## TaCrCN (R3m)
DFT-PBE results
mean Fermi velocity ⟨vF⟩: 5.368 10⁵ m/s
maximum local spin moment: 2.307 μB

## LaScO3 (P3m1, #156)
DFT-PBEsol results
average electron effective mass: 1.78 m_0

## ScGaO3 (R32), +2.4% biaxial strain in the (0001) plane
SevenNet-l3i5 (machine-learned potential) results
volume: 11.3 Å3/atom

## MgHg3O4 (P3m1)
DFT-PBEsol results
remark: without LO-TO splitting
highest optical phonon frequency at Γ: 573 cm^-1

## K3Sb2Cl9 (P321, #150), +1.5% biaxial strain in the (0001) plane
HSE06@PBE results
calculated band gap: 3.22 eV

## ZrWSi4 (F222, #22)
MS2 results
DOS within ~0.2 eV of EF: 0.244 states/eV per atom

## InGaSb2 (P3m1)
PBE+D4 results
remark: doubtful
Hill-averaged shear modulus GH: 23.19 GPa
E_VRH: 59.53 GPa
second-order elastic constant C11: 78.16 GPa
second-order elastic constant C12: 31.94 GPa
second-order elastic constant C13: 23.59 GPa
second-order elastic constant C33: 98.92 GPa

## NaZnO4 (P2/m, #10), +1.5% uniaxial strain along [010], other dimensions held
DFT-PBEsol results
average nearest-neighbor distance ⟨dNN⟩: 1.673 Å
min. Zn–1NN distance: 2.101 Å
largest Zn–ligand distance in the first coordination shell: 2.104 Å

## WMo2ReS8 (Pmm2, #25)
DFT (LDA) results
remark: doubtful: it includes the strain energy of another functional's geometry
ΔHf: -0.93 eV/atom

## Ge7Si5 (Cm, #8), -1.2% biaxial strain in the (001) plane
Tersoff (force field) results
elastic strain energy: 3.365 meV per atom
average in-plane normal stress (+ tensile, − compressive): -2.116 GPa

## AgAuSc2O4 (P-6m2)
DFT-PBEsol results
lowest zone-centre optic mode frequency (negative when imaginary): 43.19 cm^-1

## MgZnSn2O6 (R3, #146)
HSE06@PBE results
calculated band gap: 3.79 eV

## CdZn5Se6 (P3m1)
DFT (LDA) results
Hill-averaged shear modulus GH: 26.85 GPa
E_VRH: 71.18 GPa
second-order elastic constant C11: 104.2 GPa
second-order elastic constant C12: 52.04 GPa
second-order elastic constant C13: 42.31 GPa

## Ni6GeSi (P4/mmm), +2% uniaxial strain along [001]
DFT-PBE results
calculated band gap: 0.00 eV

## ordered W0.5Mo0.5O3 (P4/n, #85), -2.25% uniaxial strain along [100], other dimensions held
DFT-PBE results
elastic strain energy: 3.441 meV per atom
uniaxial tensile stress (negative in compression): -3.106 GPa

## TiSSe, atomically thin sheet
DFT-PBEsol results
DOS within ~0.2 eV of EF: 0.214 states/eV per atom

## Ba3NBi (Pm-3m)
PET-OMat-S (machine-learned potential) results
volume: 35.2 Å3/atom

## gamma-AgI, -3% biaxial strain in the (001) plane
GFN1-xTB (tight binding) results
elastic strain energy: 6.222 meV per atom
average in-plane normal stress (+ tensile, − compressive): -0.921 GPa

## ordered InAs0.5Sb0.5 (P-4m2, #115)
BLYP results
volume: 35.1 Å3/atom

## InTiCN (P4/mmm, #123)
AM05 results
DOS within ~0.2 eV of EF: 0.327 states/eV per atom
mean Fermi velocity ⟨vF⟩: 5.323 10⁵ m/s

## barium monoferrite (BaFe2S4) (I4/m, #87), +2% uniaxial strain along [100]
DFT (LDA) results
maximum local spin moment: 2.547 μB

## moissanite-6H (SiC)
DFT-HSE06 results
calculated minimum vertical band gap: 4.152 eV
measured: SiC (3C, F-43m): smallest direct gap 6.0 eV (298 K)

## eta-MgZn2
DFT-PBEsol results
lattice parameter along the a axis: 5.130 Å
cell parameter along the c axis: 8.316 Å
ρ_calc: 5.434 g cm⁻³
average nearest-neighbor distance ⟨dNN⟩: 2.679 Å
measured: a = 5.18, c = 8.52 Å (C14 Laves); MgZn2 (η', distorted Ni2In (B8_2) type, P21/m): density 4.34 g/cm³ (density from lattice constants, precipitate in Al-Zn-Mg alloy, electron diffraction)

## ordered CdS0.5Se0.5 (P3m1, #156), at 0.5 GPa
DFT-PBEsol results
lowest zone-centre optic mode frequency (negative when imaginary): 36.65 cm^-1

## SrScCu10 (P6/mmm, #191), at 16 GPa
DFT-PBE results
DOS within ~0.4 eV of EF: 0.472 states/eV per atom

## GeSSe, atomically thin sheet
PBE+D3(BJ) results
lowest zone-centre optic mode frequency (negative when imaginary): 134.3 cm^-1

## Si2GeN4 (P21/m), -1% uniaxial strain along [010]
PET-OMAD-S+D3(BJ) (machine-learned potential) results
lowest zone-centre optic mode frequency (negative when imaginary): 129.3 cm^-1

## Si2CGe (Cm, #8)
DFT-PBEsol results
lattice parameter along the a axis: 12.60 Å
cell length b: 3.450 Å
cell parameter along the c axis: 6.121 Å
ρ_calc: 3.885 g cm⁻³
average nearest-neighbor distance ⟨dNN⟩: 2.039 Å
conventional unit cell angle β: 115.2 deg

## WZ InP
GFN1-xTB (tight binding) results
bulk modulus: 68 GPa
measured: InP (zincblende, F-43m): bulk modulus 72.3 GPa (300 K, derived from measured elastic stiffnesses)

## Bi3Sb3Se2STe6, sheet, +4.5% uniaxial strain in its plane, at right angles to a shortest lattice vector, other dimensions held
DFT-PBE results
remark: doubtful
ionization potential: 5.91 eV

## PtPdSe4 (P21/c, #14), +2% uniaxial strain along [010]
DFT-r2SCAN results
calculated minimum vertical band gap: 0.776 eV

## ordered In0.75Al0.25P (Pm, #6)
DFT-PBEsol results
hole conductivity effective mass (directional harmonic mean): 0.226 m_0